DFT results

formula	functional	remark	binding energy to the surface (negative if bound) [eV]	formation energy referenced to solid Rh and gas-phase HF and H2 [eV]
RhF6 adsorbed on Rh(111)	RPBE//rev-vdW-DF2	the same calculation in rev-vdW-DF2 missed its lab check	-3.06	4.29